{"formula": "barium monoferrite (BaFe2S4)", "xc": "r²SCAN+rVV10", "average electron effective mass [m_e]": 2.82}
{"formula": "indium zirconium sulfide InZrS2", "sg": "#194", "xc": "r2SCAN meta-GGA", "calculated bandgap energy [eV]": 0.00}
{"formula": "Y4O5S", "sg": "#164", "xc": "rev-vdW-DF2", "total magnetic moment per atom [μB per atom]": 0.00}
{"formula": "Ta3Co intermetallic", "sg": "#223", "xc": "r²SCAN+rVV10", "electric field gradient Vzz at the Ta site [10²¹ V/m²]": 27.43, "ηQ(Ta)": 0.00, "highest ¹⁸¹Ta NQR frequency [MHz]": 450.48, "¹⁸¹Ta quadrupole coupling constant [MHz]": 2102.25}